First-principles data

| formula | space group | system | functional | electron mobility (μ<sub>e</sub>) of the cell's absorber [cm²/Vs] | μ<sub>h</sub> in the photovoltaic cell [cm²/Vs] |
|---|---|---|---|---|---|
| Cs<sub>2</sub>In<sub>2</sub>As<sub>2</sub>O | C2/m, #12 | - | AMSET (on r2SCAN's bands) | 82.3 | 8.8 |
| Cu2SiSe3 | Cc | - | AMSET (on r2SCAN's bands) | 1402.2 | 142.6 |
| MgHgSn2P4 | I-4 | - | AMSET (on r2SCAN's bands) | 1351.8 | 72.7 |
| chalcopyrite CdSiAs2 | I-42d | - | AMSET (on r2SCAN's bands) | 306.5 | 372.6 |
| orthorhombic YF3 | Pnma | - | AMSET (on r2SCAN's bands) | 2.2 | 0.5 |
| Ga<sub>4</sub>GeS<sub>4</sub> | Pa-3, #205 | - | AMSET (on r2SCAN's bands) | 543.2 | 47.2 |
| ordered AgI<sub>1.5</sub>Br<sub>0.5</sub> | P2<sub>1</sub>/m, #11 | - | AMSET (on r2SCAN's bands) | 27.7 | 4.9 |
| Ag<sub>3</sub>SbTe<sub>3</sub> | Pnma, #62 | light: sun, lifetime: 1, gap: HSE06, bands: semilocal | AMSET (on r2SCAN's bands) | 32.2 | 44.4 |